{"formula": "tetragonal Hf2Si", "sg": "I4/mcm", "xc": "DFT (PBEsol)", "300 K nanowire resistivity for a square cross section 8 nm on a side [uOhm cm]": 20.8}
{"formula": "SrCoSi", "sg": "P4/nmm", "xc": "DFT (PBEsol)", "300 K nanowire resistivity for a square cross section 8 nm on a side [uOhm cm]": 28.9}
{"formula": "rhombohedral CaTaN2", "sg": "R-3m", "xc": "DFT (PBEsol)", "300 K nanowire resistivity for a square cross section 8 nm on a side [uOhm cm]": 43.5}
{"formula": "Zr4C3O", "sg": "Cmmm", "xc": "DFT (PBEsol)", "300 K nanowire resistivity for a square cross section 8 nm on a side [uOhm cm]": 23.6}
{"formula": "trigonal ZrNb2C3", "sg": "P-3m1", "xc": "DFT (PBEsol)", "300 K nanowire resistivity for a square cross section 8 nm on a side [uOhm cm]": 35.5}
{"formula": "tetragonal Sc2Mg2Ag", "sg": "I4/mmm", "xc": "DFT (PBEsol)", "300 K nanowire resistivity for a square cross section 8 nm on a side [uOhm cm]": 38.8}
{"formula": "tetragonal Ca3ZnO", "sg": "I4/mcm", "xc": "DFT (PBEsol)", "300 K nanowire resistivity for a square cross section 8 nm on a side [uOhm cm]": 61.8}
{"formula": "monoclinic Ta2Nb2C3", "sg": "C2/m", "xc": "DFT (PBEsol)", "300 K nanowire resistivity for a square cross section 8 nm on a side [uOhm cm]": 32.6}